Simulation summary

PBE+rVV10L run on Ru2NbTi (P4/mmm) (remark: doubtful: it includes the strain energy of another functional's geometry) finished: formation enthalpy = -0.48 eV per atom